Computed values

At the HSE06 level, the (11-20) surface of Mo4C3 (R3m) (7.5 Å film) shows a calculated band gap of 0.00 eV. According to PBEsol, a neutral In-on-Ga antisite (site 2 of 2) in InGa4AlSb6 (P2) (24-atom cell, from the pure elements) has a formation energy of 0.18 eV. According to r²SCAN+rVV10, the (100) surface of YNiSiN (P4/nmm) (9.0 Å film) has a work function of 3.69 eV. According to GW (G₀W₀@r²SCAN), LaTlSeTe (R3m) has a calculated smallest direct gap of 2.667 eV. According to HSE12, triclinic Cu2BaRb9Sb4 (P1) (well-separated dopants) (remark: doubtful: it includes the strain energy of another functional's geometry) has an interaction energy of the pair (negative for attraction) of -1.555 eV. According to r2SCAN, hexagonal Mg3Ba (P63/mmc) has a formation energy of 0.03 eV/atom. At the HSE12s level, tetragonal Al5Ni2Co2Ru (110) (P4mm) (8.2 Å thick film) shows a calculated band gap of 0.00 eV. At the PET-OMat-S (machine-learned potential) level, YNi2Al2 (I4/mmm) shows a bulk modulus of 104 GPa. At the r²SCAN+D4 level, a neutral O-site vacancy in orthorhombic AuLaOS (Cmme) (32-atom host supercell, chemical potentials taken from the elemental phases) shows a formation energy of 6.56 eV. At the M06-SX level, AlGaGe2S6 (P312) (remark: doubtful: it includes the strain energy of another functional's geometry) shows an energy of mixing from AlGeS3 and GaGeS3 in the P-31m structure of 0.874 meV/atom. At the PBEsol+D3(BJ) level, an ultrathin sheet of triclinic AgBSe2 (P-1) (layer count 1) shows an ionization potential of 5.61 eV. At the r2SCAN level, τ-AlMn shows a density of states within about 0.4 eV of the Fermi level of 0.520 states/eV per atom, a spin polarisation near the Fermi level of -41.71 % and a largest spin moment on one atom of 2.885 μB. As measured, AlMn (τ, P4/mmm) has an ordered moment of 1.94 μB (for Mn). According to HSE06, rhombohedral TlLi2AsI6 (11-20) (R-3) (10.8 Å thick film) has a surface energy of 0.09 J/m2. According to r2SCAN, TaNi4P2 (P42/mnm) has a formation energy of -0.60 eV/atom. At the SCAN+rVV10 level, substitutional Ge on the Al site (site 3 of 4) in triclinic Al4Ga3As2Sb5 (P1) (sublattice concentration 1/8) (remark: doubtful: it includes the strain energy of another functional's geometry) shows a substitution energy of 1.34 eV. At the r2SCAN level, a neutral Ga-site vacancy (site 3 of 7) in triclinic Ga7NP2As4 (P1) (28-atom supercell) (remark: doubtful: the result may have an error that comes from the set-up or the analysis) shows a mean outward shift of the defect site's first shell of neighbours of 0.174 Å. According to r2SCAN, monoclinic PdCsBr3 (110) (C2/c) (12.7 Å thick film) has a surface energy of 0.12 J/m2. At the TASK level, substitutional As on the C site (next to 3 H) in monoclinic H6NC2OCl (P21/m) (sublattice concentration 1/8) shows a net spin moment of the cell of 0.995 μB and a largest spin moment on one atom of 0.304 μB. At the r2SCAN level, NdNi2Ge2 (I4/mmm) shows a magnetic moment of 0.74 μB/atom. According to r²SCAN+SOC, Ca2Zn3Ga4Si (C222) has a density of states within about 0.4 eV of the Fermi level of 0.231 states/eV per atom. At the r2SCAN level, orthorhombic PdNaKSe2 (Cmc21) shows a lattice constant a of 3.770 Å, a lattice constant b of 11.47 Å and a lattice constant c of 11.60 Å. At the HSE06 level, substitutional Ti on the Ca site (17-fold site) in tetragonal CaSi3 (I4/mmm) (sublattice concentration 1/16) shows a density of states within about 0.4 eV of the Fermi level of 0.293 states/eV per atom. According to MS1, Sr4Pt2Cd6AlGa7 (I-42m) (remark: doubtful: it includes the strain energy of another functional's geometry) has an energy of mixing from Sr2PtCd3Ga4 and Sr2PtCd3Al4 in the P-4m2 structure of 5.021 meV/atom. According to r2SCAN, orthorhombic FeLa3C3 (010) (Cmcm) (10.6 Å thick film) (remark: doubtful) has a surface energy of 0.86 J/m2. At the r²SCAN+rVV10 level, trigonal MnKSbI6 (P312) (remark: doubtful) shows a hole mass (harmonic mean over directions) of 2.279 m_e. According to PBEsol, trigonal MnTi2Ba3O9 (P-3m1) has a volume of 12.2 Å³/atom. At the LDA level, substitutional Mn on the Ir site in cubic IrMgNaH6 (F-43m) (sublattice concentration 1/4) shows a net spin moment of the cell of 2 μB and a largest spin moment on one atom of 1.845 μB. According to HSE06, tetragonal Al2Cu5Si (I4/mmm) (remark: doubtful: it includes the strain energy of another functional's geometry) has a formation energy of -0.08 eV/atom. At the r2SCAN level, trigonal Al6In2AsSb7 (P3m1) shows a lattice constant a of 4.381 Å and a lattice constant c of 28.87 Å. According to HISS, cubic Co4TaZr (F-43m) has a density of states within about 0.4 eV of the Fermi level of 0.452 states/eV per atom, a spin polarisation near the Fermi level of 41.75 % and a largest spin moment on one atom of 1.826 μB. According to BEEF-vdW, a neutral Pt-site vacancy (site 4 of 5) in tetragonal PdPt14Mn (P4/mmm) (32-atom supercell) has a density of states within about 0.4 eV of the Fermi level of 1.328 states/eV per atom, a spin polarisation near the Fermi level of 7.93 % and a largest spin moment on one atom of 3.834 μB. According to PET-OMat-S (machine-learned potential), Cu2Ag2TiTe4 (C2) has a volume of 26.9 Å³/atom.